Cd2SnO4 [Pbam], P substituting for O (5-fold site), 1 in 16 by LDA (remark: doubtful: it includes the strain energy of another functional's geometry) => ΔE_sub 5.4 eV